We ran DFT-PBEsol on intermetallic TaW [Pm-3m] and found that its K_0 is 262 GPa.

When In₂AlSb₂As [Imm2] is calculated with DFT (r2SCAN), the E_f is -0.30 eV/atom.

We ran DFT (r2SCAN) on Ti₂Ta₂NbVC₆ [Amm2] (-1.5% uniaxial strain along [001]) and found that its distance from tantalum to the furthest atom in its first coordination sphere is 2.205 Å and its mean transverse normal strain is 0.281 %.

When In₃AsSb₂ [P3m1] (+1.5% biaxial strain in the (0001) plane) is calculated with SevenNet-0 (machine-learned potential), the strain energy is 2.790 meV per atom and the mean in-plane stress σ_∥ (positive = tensile) is 0.872 GPa.